First-principles data

Compound; Symmetry; System; Method; Remark; Result
ScF₃(100) surface at its five-coordinated site; -; reaction Sc* + TMEDA(g) → Sc(TMEDA)* (TMEDA = tetramethylethylenediamine) at a top Sc atom (originally bonded to 5 F), surface unit cell of 1.62 nm²; r2SCAN+rVV10; not checked against measurements; reaction energy of the ligand's uptake -2.25 eV
anatase (TiO₂)_8 containing 1 substitutional Si at Ti positions; -; pseudomorphic (001) layer, biaxial strain ε∥ = +2%, P4̄2m, indexed on the ideal anatase cell with b ≥ a; DFT-LDA; the same calculation in PBEsol on the r2SCAN+rVV10 structure missed its lab check; "optical permittivity along a 6.46; optical permittivity along b 6.46; optical permittivity along c 6.14"
Pca2₁ HfO₂; -; film orientation (111), biaxial strain 0%, domain state: single, tensor axes: 1 = long axis, 3 = P direction from the fluorite reference; GGA-PBEsol; not checked against measurements; "piezoelectric constant e33 -1.34 C/m²; piezoelectric constant e31 -1.53 C/m²; piezoelectric constant e32 -1.40 C/m²; piezoelectric constant e15 -0.23 C/m²; piezoelectric constant e24 0.68 C/m²"
clean β-Si₃N₄(0001) surface; -; "C atom (in C2H5S; bonded to 2 H, C and S) of reacted EtSH (split into C2H5S (on N and Si) and H (on Si)), coverage = 0.67/nm2"; r2SCAN ΔSCF on r2SCAN+rVV10 geometries; "not checked against measurements; the surface is metastable, as it has a lower form; other products may be lower"; "core-level C 1s binding-energy shift (relative to C bonded to 2 H, C and S in gaseous EtSH) -0.61 eV; initial-state part of the C 1s shift (relative to C bonded to 2 H, C and S in gaseous EtSH) 1.05 eV; final-state (screening) part of the C 1s shift (relative to C bonded to 2 H, C and S in gaseous EtSH) -1.66 eV"
a 2-atom Ir cluster on monolayer h-BN; -; unreacted with the surface; r2SCAN+rVV10; this method missed its lab check; energy of the heaped or upright form less the flat-lying form -0.47 eV
gas-phase dissociative electron attachment e⁻ + Ta(O)Me → TaMe⁻ + O; -; -; B2GP-PLYP-D3(BJ)//ωB97X-D3(BJ); not checked against measurements; thermochemical threshold energy at 0 K 7.68 eV
zinc-blende GaAs; F-43m; interstitial N, charge -1; HSE; "from a small supercell, whose images affect the defect strongly; rough, as an atom is too loosely held to be harmonic"; "on-site force constant of N (softest direction) 1.2 eV/Å²; on-site force constant of N (intermediate direction) 20.2 eV/Å²; on-site force constant of N (stiffest direction) 31.5 eV/Å²"
adsorbate-free α-Al₂O₃(0001); -; ordered monolayer of the alcohol C12H26O (R-OH → RO* + H*, R = dodecyl, H* on a surface anion); BEEF-vdW on rev-vdW-DF2 geometries; this kind of calculation missed its lab check; packing density with the lowest energy per molecule (out of 2.56, 3.41 and 5.11) 2.56 molecules/nm²
amorphous In-Ga-Zn-O (In:Ga:Zn = 2:1:2); -; Ga atom (bonded to 5 O at 1.88 to 2.11 Å), quenched structure 3, no defects; HSE06 on r2SCAN geometries; "such values missed their lab check; a learned potential made the glass; the sign means little, as η is near 1"; quadrupole coupling C_Q of ⁷¹Ga -3.7 MHz
the gas-phase dissociative electron attachment e⁻ + TaClBr3 → TaClBr2⁻ + Br; -; -; PBE0-D3(BJ)//ωB97X-D3(BJ); not checked against measurements; thermochemical threshold energy at 0 K 2.22 eV
OSG (SiCOH) with two methyl groups per three Si atoms (modeled as Si₂₇C₁₈O₄₅H₅₄); -; reaction Si-O + HF → Si-F + H-O of one molecule with one Si-O bond, for one 1.63 Å Si–O bond selected for low transition-state energy, attacked Si coordinated by 3 O and 1 C, leaving O by 2 Si, Si–O–Si angle 134°; r2SCAN+rVV10; "not checked against measurements; the glass is a bond-switching model"; energy of the molecule beside the bond before it reacts (relative to the free gas and the empty glass) -0.44 eV
wurtzite GaN; -; P at the Ga position, charge state +2; GGA-PBEsol; -; "distance from P to N (the 4 nearest N) 1.70 Å; stretching force constant between P and N (the 4 nearest N) 12.2 eV/Å²"
Al₃Hf; I4/mmm, No. 139; Hf on Al's site paired with interstitial Al, most stable configuration found, D0_22 phase; r2SCAN + dilute-defect thermodynamics with r2SCAN vibrations; not checked against measurements; "log10 of the equilibrium concentration per lattice site at 400 °C (stoichiometric crystal) -14.4; log10 of the equilibrium concentration per lattice site at 400 °C (0.2 at.% excess Al) -24.2; log10 of the equilibrium concentration per lattice site at 400 °C (0.2 at.% excess Hf) -10.4"
a-InGaZnO₄; -; O atom (bonded to 3 Ga at 1.84 to 1.96 Å), quenched structure 7, no defects; r²SCAN; "such values missed their lab check; a learned potential made the glass"; "quadrupole coupling C_Q of ¹⁷O 4.83 MHz; field-gradient asymmetry η 0.41"
the gas-phase dissociative ionization e⁻ + SiH3(dmae) → SiH2(dmae)⁺ + H + 2 e⁻; -; dmae: 2-dimethylaminoethoxo; ωB97M-V//ωB97X-D3(BJ); not checked against measurements; thermochemical threshold energy at 0 K 8.19 eV
pristine Ru(0001); -; "reaction [CH3O3S]* + Ru(tmm)(CO)3 → [CH3O3S]Ru(tmm)(CO)2* + CO (Ru(tmm)(CO)3 = tricarbonyl(trimethylenemethane)ruthenium) at a full inhibitor layer of methanesulfonic acid (bound by MeSO3H → CH3SO3* + ½ H2; 5.7 per nm²), less one molecule per cell,, supercell area 1.57 nm², p_gas = 10 Pa"; transition-state theory on rev-vdW-DF2//r2SCAN+rVV10; "not checked against measurements; with estimated vibrations"; "Arrhenius activation energy of the reaction from the adsorbed state (250 °C) 1.41 eV; log10 of the rate constant of the reaction from the adsorbed state in s⁻¹ (250 °C) -1.1; log10 of the reverse rate constant in s⁻¹ (250 °C) 7.5; Arrhenius activation energy of desorption of the gaseous product (250 °C) 0.39 eV; log10 of the rate constant of desorption of the gaseous product in s⁻¹ (250 °C) 10.9; log10 of the reaction probability per collision (250 °C) -14.5"
Si(100)-2×1 surface saturated with H–Si–Si–OH dimers, all oriented the same way within a row; -; "surface Si atom (bonded to 3 Si, and to Si of the adsorbate; 1.5 Å below the adsorbate-free surface's top heavy atom) beside reacted Si2H6 (split into SiH3 (on Si) and H4OSi (with OH from the slab, with no bond to the surface)), coverage = 0.85/nm2"; HSE06 ΔSCF on r2SCAN+rVV10 geometries; "its lab check passed, but had no case like this; other products may be lower"; "core-level Si 2p3/2 binding energy (from the vacuum level of the adsorbate-free surface, calibrated to one measured line) 103.82 eV; core-level Si 2p3/2 binding-energy shift (relative to the substrate's own line) 0.14 eV"
rocksalt MgO; -; Mn at the Mg position, charge state 0, 5 unpaired spins, defect concentration 1e20 cm⁻³; HSE06 (partly with r2SCAN force constants) + T-matrix and Boltzmann transport; "the same calculation in r2SCAN missed its lab check; leaves out scattering by the defect's spin or reorientation"; "mean phonon-defect scattering rate from the force-constant change alone (2 THz) 0.020 ns⁻¹; mean phonon-defect scattering rate from the force-constant change alone (3 THz) 0.11 ns⁻¹; mean phonon-defect scattering rate from the force-constant change alone (4 THz) 0.38 ns⁻¹; mean phonon-defect scattering rate from the force-constant change alone (6 THz) 2.1 ns⁻¹; mean phonon-defect scattering rate from the force-constant change alone (8 THz) 15 ns⁻¹; mean phonon-defect scattering rate from the force-constant change alone (12 THz) 56 ns⁻¹"
gaseous GaMe(Me-amd); -; name: (N,N'-dimethylacetamidinato)(methyl)gallium; ωB97M-V without VV10//ωB97X-D3(BJ); -; dipole moment 3.13 D
reaction FeCl(CO)₂(g) → Fe(CO)₂(g) + Cl(g); -; -; r2SCAN-D4//ωB97X-D3(BJ); "not checked against measurements; the double hybrid and the other functionals disagree; a ground state's spin is unsure"; bond dissociation energy at 0 K 4.38 eV
hawleyite (CdS); -; Cu in an interstitial position; DD-RSH-CAM; "a lower state may be missing; less sure for a partly filled d or f shell; this method missed its lab check"; "transition level above valence band (+2/+1) 0.52 eV; transition level below conduction band (+2/+1) 2.16 eV"
the aqueous conversion of [Pb(C6H5N3)(H2O)4]²⁺ (roughly square pyramidal, singlet, ligand bound by 1 ring N, protonated at ring N) to [Pb(C6H5N3)(H2O)5]²⁺ (octahedral, singlet, ligand bound by 1 ring N, protonated at ring N); -; "balanced by liquid water; ligand, in any protonation state: benzotriazole"; PBE0-D3(BJ)/SMD//B3LYP-D4 with no outer waters; not checked against measurements; standard Gibbs energy change at 25 °C 12.5 kJ/mol
isolated system of one neutral phosphorus atom and one neutral argon atom; -; lowest electronic state found, classical scattering, repulsive part of the potential, vs. center-of-mass energy; scalar-relativistic PBE0; not checked against measurements; "momentum-transfer cross section (at 100 eV) 3.37 Å²; momentum-transfer cross section (at 300 eV) 1.86 Å²; momentum-transfer cross section (at 1000 eV) 0.796 Å²; momentum-transfer cross section (at 3000 eV) 0.340 Å²"
one Mo atom on free-standing monolayer 1T-ZrS2 with two S vacancies, one in each face and as close as they can be; -; -; HSE06+rVV10 on r2SCAN+rVV10 geometries; "not checked against measurements; may not be converged; the empty opening is metastable; assumes that the spin changes freely"; barrier to pass through the sheet from its deepest site 1.48 eV